DFT results

titanium cobalt hydride Ti2CoH8 [I4/mmm] / DFT-r2SCAN / ΔH_f -0.10 eV atom⁻¹
Sc2Pd2In [P4/mbm] / DFT-r2SCAN / V/N 19.0 Å^3/atom